| crystal | space group | theory | calculated energy band gap [eV] |
|---|---|---|---|
| KInGe2O6 | C2/c | DFT-HSE06 | 4.4 |